rVV10 run on ReSSe (P3m1) (remark: doubtful: it includes the strain energy of another functional's geometry) finished: formation energy = -0.17 eV/atom
DFT-LDA run on Nb₄AsP₃ (P1) finished: formation energy = -1.02 eV/atom
DFT (PBEsol) run on Ti₂SC (P6₃/mmc) finished: formation energy = -1.39 eV/atom
r2SCAN meta-GGA run on WSi3C4 (P3m1) finished: formation energy = -0.09 eV/atom
DFT (PBE) run on Ca₂Hg₃Sn intermetallic (R3̄m) finished: formation energy = -0.35 eV/atom
DFT (PBEsol) run on hafnium telluride (Hf₅Te₄) (I4/m) finished: formation energy = -0.71 eV/atom
DFT (PBE) run on AlGe₂TaO₆ (P4/mmm) (remark: doubtful: it includes the strain energy of another functional's geometry) finished: formation energy = -2.03 eV/atom
DFT (PBE) run on lithium cobalt indium antimonide (LiCo₆In₃Sb₃) (P6̄m2) (remark: doubtful: it includes the strain energy of another functional's geometry) finished: formation energy = 0.00 eV/atom
DFT-LDA run on In₆NP₂As₃ (P3m1) finished: formation energy = -0.09 eV/atom
r2SCAN meta-GGA run on TiGeO₄ (Pnc2) finished: formation energy = -2.58 eV/atom
PBE+D3(BJ) run on NbMoSSe₃ (P3m1) finished: formation energy = -0.82 eV/atom
PBE+U run on potassium thallium manganese fluoride (KTl₂MnF₆) (P1̄) finished: formation energy = -2.59 eV/atom
PBE+U run on BaMnGe₂O₇ (Cmcm) finished: formation energy = -2.17 eV/atom
vdW-DF run on mercury tin sulfide (HgSnS₂) (P6̄m2) (remark: doubtful: it includes the strain energy of another functional's geometry) finished: formation energy = -0.26 eV/atom
DFT (PBE) run on CoRuSi₂Ge₂ (R3̄m) finished: formation energy = -0.13 eV/atom
r2SCAN meta-GGA run on scandium gallium aluminum oxide (ScGa₂AlO₆) (R3) (remark: doubtful: it includes the strain energy of another functional's geometry) finished: formation energy = -2.82 eV/atom
WC run on Pb4SnSe5 (I4/mmm) (remark: doubtful: it includes the strain energy of another functional's geometry) finished: formation energy = -0.59 eV/atom
DFT (PBEsol) run on BaTi₂Sb₂S (P4/mmm) finished: formation energy = -0.99 eV/atom
PBE+D3(BJ) run on K₃Cl₂Br (P6̄m2) finished: formation energy = -2.16 eV/atom
DFT (PBEsol) run on niobium sulfide (Nb₂S₅) (C2/m) finished: formation energy = -0.64 eV/atom
r²SCAN+rVV10 run on In₄Sb₃As (P3m1) (remark: doubtful: it includes the strain energy of another functional's geometry) finished: formation energy = -0.21 eV/atom
SevenNet-0 (machine-learned potential) run on lead scandium tantalum oxide (Pb₂ScTaO₆) (Pmm2) (remark: doubtful: it includes the strain energy of another functional's geometry) finished: formation energy = -2.38 eV/atom
LAK run on strontium zirconium titanium oxide (Sr₂ZrTiO₆) (Pmm2) (remark: doubtful: it includes the strain energy of another functional's geometry) finished: formation energy = -3.53 eV/atom
DFT (PBE) run on SbNbS₄ (P6̄m2) (remark: doubtful: it includes the strain energy of another functional's geometry) finished: formation energy = -0.37 eV/atom
rev-vdW-DF2 run on CoPSe₃ (R3̄) finished: formation energy = -0.19 eV/atom
DFT-LDA run on tungsten molybdenum nitride (W₃Mo₅N₈) (Pmm2), Pmm2 atomic arrangement with 31% mixed pairs finished: formation energy = -0.77 eV/atom
DFT (PBEsol) run on Te8S (C2) finished: formation energy = 0.01 eV/atom
SCAN run on IrAu intermetallic (Pm3̄m) finished: formation energy = 0.71 eV/atom
DFT (PBE) run on scandium orthotantalate (ScTaO₄) (Cmc2₁) (remark: doubtful: it includes the strain energy of another functional's geometry) finished: formation energy = -3.05 eV/atom
PBE+U run on GdPdGa intermetallic (Pbcm) finished: formation energy = -0.78 eV/atom
rSCAN run on Sn₂Pt₂S₇Se (Cm) (remark: doubtful: it includes the strain energy of another functional's geometry) finished: formation energy = -0.48 eV/atom
PET-OMat-S (machine-learned potential) run on Li₄BN₂Cl (P4/mmm) finished: formation energy = -0.93 eV/atom